* gaseous Mg(tBu)Cl, name: (tert-butyl)chloromagnesium: binary-encounter-Bethe (BEB) theory on Hartree-Fock orbitals with an ωB97M-V threshold (remark: not checked against measurements) total electron impact ionisation cross-section at 70 eV 16.8 Å², total electron impact ionisation cross-section at 100 eV 16.1 Å², total electron impact ionisation cross-section at 200 eV 12.4 Å², total electron impact ionisation cross-section at 500 eV 7.12 Å², total electron impact ionisation cross-section at 1000 eV 4.27 Å²
* the reaction cyclo[C(C(C)(CH2))CCHC(CH2)CHCH]* → cyclo[C(C(C)(CH2))CCC(CH2)CHCH]* + H* on Ru(10-15): optB88-vdW//rev-vdW-DF2 (remark: not checked against measurements) reaction energy with each species adsorbed separately -0.17 eV
* the gas-phase reaction SiHMe(OEt)2 → SiMe(OEt) + EtOH: PBE0-D3(BJ) (remark: not checked against measurements) enthalpy of reaction at 298 K 286.8 kJ mol⁻¹, ΔrS(298 K, 1 bar) 185 J/(mol K)
* bare (110) face of tungsten, reaction Mo(C6H6)2 → C12H11Mo* + H* (by C-H scission) at a full inhibitor layer of acetylacetone (enol) (bound by Hacac → C5H7O2* + ½ H2; 2.7 per nm²), 1.48 nm² cell: r²SCAN+rVV10 C–H distance between the reacting atoms in the transition state 1.50 Å, H–W distance between the reacting atoms in the transition state 1.80 Å, C–W distance between the reacting atoms in the transition state 2.32 Å
* aqueous equilibrium [Al(H2O)6]³⁺ + P2O7⁴⁻ ⇌ [Al(HP2O7)(OH)(H2O)3]⁻ + 2 H2O, ligand, in any protonation state: pyrophosphate: ωB97M-V/SMD//B3LYP-D4 with 12 explicit outer waters (remark: this method missed its lab check; the method's mean absolute error on like measurements is 1.8 log units) log10 K$_{assoc}$ at T = 25 °C 15.0, ΔG°_rxn(25 °C) -85.7 kJ mol⁻¹
* gaseous SiCpMe2⁻, singlet, anion of: (cyclopentadienyl)dimethylsilicon: ωB97X-D3(BJ) smallest silicon–carbon internuclear separation (central atom to ligand) 1.929 Å, longest centre–ligand distance r$_{max}$(Si–C) 3.730 Å, ∠C–Si–C 98 degrees, smallest C–Si–Cp bond angle 78 degrees, greatest angle between the Si–C and Si–Cp vectors 102 degrees
* V (vanadium) (Im-3m, #229), N$_{\mathrm{i}}$, most stable site, N next to 6 V: DFT (r2SCAN) (remark: run without spin, though r2SCAN would give the crystal moments) d$_{min}$(N-V) 1.90 Å, distance from N to the nearest ideal V lattice site 1.49 Å
* polar orthorhombic (Pca21) ZrO2 with Sn on 6.25% of the cation sites and uncompensated vacancies on 3.12% of the O sites, stress-free, one quasi-random Zr30Sn2O62 cell, single domain, axis 1 the long one and 3 along the polarization as counted from fluorite: DFT (LDA) (remark: not checked against measurements) elastic stiffness C$_{11}$ 358 GPa, elastic stiffness C$_{22}$ 341 GPa, elastic stiffness C$_{33}$ 339 GPa, elastic stiffness C$_{23}$ 117 GPa, elastic stiffness C$_{13}$ 109 GPa, elastic stiffness C$_{12}$ 136 GPa
* a free-standing (010) film of 6 cation layers cut from polar orthorhombic (Pca21) ZrO2, polar axis c, with 2 × (O replaced by NH) on each face per 27 Å² cell: HSE06 on r²SCAN+rVV10 geometries (remark: not checked against measurements; sensitive to the arrangement of H) abs. face-to-face vacuum-level offset 0.00 eV, ΔIP vs. bare film (bulk VBM reference, mean of both surfaces) -1.53 eV
* HfSiO4 (I41/amd), B on Si's site next to a vacancy of O, in its lowest form at each charge: hybrid DFT (HSE06) (remark: not checked against measurements) P$_{min}$ (q = +1, E$_F$ at VBM), lowest principal value of the elastic dipole tensor P$_{ij}$ (P > 0 for expansion) -12.3 eV, intermediate principal value of the force dipole tensor (elastic dipole, positive for dilation of the crystal) in the +1 charge state, E$_F$ at the valence band top -10.6 eV, maximum eigenvalue of the elastic dipole tensor P$_{ij}$ for q = +1 and E$_F$ = E$_{VBM}$ (positive = expansive) 0.1 eV
* OH-terminated amorphous SiO$_2$ (4.1 OH nm⁻²), bis(ethylbenzene)molybdenum adsorbed on a full inhibitor layer of (dimethylamino)trimethylsilane (bound by SiMe3(NMe2) + H* → SiC3H9* + C2H7N; 2.8 per nm²), 1.45 nm² cell: r²SCAN+rVV10 (remark: one patch of a glass that a learned potential made; the slab has a lower form) minimum H(molecule)–O(surface) distance 2.50 Å, precursor Mo height relative to the top of the undisturbed layer (highest heavy atom) 1.8 Å, q$_{Bader}$ of the adsorbed molecule 0.01 e
* additional sodium atom in the amorphous CaMgSi$_2$O$_6$ matrix, charge +1, mean over cells: HSE06 on r²SCAN geometries (remark: not checked against measurements; a learned potential made the glass) E$_m$ for migration 10 Å away from the lowest-energy site 1.84 eV